Simulation summary

Within DFT-HSE06, KCu2F8 (space group I422) is found to have a calculated gap of one spin of 4.16 eV.
Ba3Fe2HfO9 (space group P-3m1, No. 164) was studied in DFT-HSE06, where its calculated gap of one spin equals 2.59 eV.